DFT-r2SCAN predicts that Ba20IrO48Ru11 in Pm, monoclinic has an E_f of -2.2 eV atom⁻¹.

r²SCAN+U shifted to the HSE06 gap predicts that BiCo4O8 in C2/m, monoclinic has a n(589 nm) at 20° from c of 2.76, a refractive index along the b axis at 589 nm of 2.78 and an index of refraction at 589 nm along a principal axis tilted 11° from a of 3.09.

DFT-r2SCAN gives AlC2GaTa4 in P-6m2, hexagonal an E_f of -0.6 eV atom⁻¹.

GW (G₀W₀@r²SCAN) gives CaO3Sr2 in Fddd, orthorhombic a calculated E_gap of 5.8 eV.